First-principles data

r2SCAN-D4//PBE0-D3(BJ) predicts that the gas-phase reaction NiCp(allyl) → Ni(allyl) + Cp (remark: not checked against measurements) has a bond-breaking enthalpy at 298 K of 408.0 kJ mol⁻¹.